Calculated properties

Crystal	Symmetry	Case	Functional	Electron work function [eV]
Al3Ru5Ti2	P2/m, No. 10	(110)-oriented surface, t_film = 5.5 Å	DFT-r2SCAN	3.83